VSc5N6 in P-3m1, no. 164 | PET-OMat-S (machine-learned potential) | volume per atom: 11.0 Å³ per atom
Al5P2As3 in R3m, no. 160 | PET-MAD-S 1.6 (machine-learned potential) | volume per atom: 21.9 Å³ per atom
EuCu in Pm-3m | PET-OMat-S (machine-learned potential) | volume per atom: 24.1 Å³ per atom
InTaS2Se2 in Pm, +0.5% biaxial strain in the (100) plane | DFT-LDA | volume per atom: 22.6 Å³ per atom